- Ni4Al11 [P-1]: r2SCAN meta-GGA ρλ along the worst axis 17.7 ×10⁻¹⁶ Ω m²
- C15H12Cl2N2O3 [Cc]: r2SCAN+rVV10 shifted to the HSE06 gap refractive index at 589 nm for light polarized at 16° to a 1.61, n at 589 nm along the indicatrix axis 21° from the crystallographic c axis 2.00, index of refraction for b-polarized light (589 nm) 2.27